[SevenNet-l3i5 (machine-learned potential)] Co2Pt2CuRu2 in No. 6: heat of formation = 0.2 eV/atom
[DFT-HSE06] Ba2Ag2ZrSe4S in No. 8: mass density = 5.834 g/cc, mean NN distance = 2.761 Å, cell parameter a = 13.66 Å, length of lattice vector b = 4.108 Å, unit-cell parameter c = 10.88 Å, β (conventional cell) = 119.9 deg
[DFT-r2SCAN] CoNi2Ge in P4/mmm, on the lattice of CoNi2Sn: density of states N(E) averaged over approximately E_F ± 0.2 eV = 0.715 states/eV per atom, average band velocity magnitude at E_F = 3.372 10⁵ m/s, spin polarization around the Fermi energy = -25.05 %, largest on-site spin moment = 1.895 μB
[DFT-r2SCAN] Ti2Ta2Nb2C3 in No. 12, -0.75% equibiaxial strain in (001): volume = 14 Å³/atom
[DFT-HSE06] Pb3CdSe4 in No. 139: calculated E_g = 0.5 eV
[rVV10] C12H12N2S2 in P-1, at 3 GPa: volume = 9 Å³/atom
[vdW-DF-C09] ScBi2FeO6 in R-3, on the lattice of TiBi2FeO6: largest on-site spin moment = 3.784 μB
[DFT-PBEsol] Pd6FeAl2 in No. 69: volume = 14 Å³/atom